DFT results

crystal; system; functional; remark; min E_seg vs. substitutional solute in bulk NiAl (E_seg < 0: segregation favored) [eV]
P substituting for Ni at the coincidence interface of NiAl(110) with N-terminated wurtzite AlN(000-1); one solute atom per 0.93 nm², matched at 8:11 surface cells, rotated by 12.4°, AlN strained by 3.7% and -2.7%; RPBE; "not checked against measurements; an idealized interface, with no sites tried inside the AlN; the solute relaxes over 1 Å off that site"; -1.94